Calculated properties

With DFT-PBEsol, we obtain for Ge substituting for As in Al6N5As [R3] (1-in-4 replacement) a net spin moment of the cell of 1 μB and a largest spin moment on one atom of 0.195 μB.
Calculations on K3Na3Cd3Sn2PbS12 [C2] with MS2 yield an onset of strong absorption (10 per μm) of 2.449 eV, a reflectance at 589 nm of 19.67 %, a refractive index at 589 nm of 2.592, an extinction coefficient at 589 nm of 0.074, a refractive index at 193 nm of 1.934 and an extinction coefficient at 193 nm of 1.525.